| Compound | Space group | Case | Functional | Remark | Result |
|---|---|---|---|---|---|
| rhombohedral ZnSnS₃ | R3̄ | - | r2SCAN | - | mean electron effective mass 0.19 m_e |
| GaAlPAs | R3m | -1% uniaxial strain along [0001] | HSE06 | without LO-TO splitting | highest zone-center phonon frequency 438 cm-1 |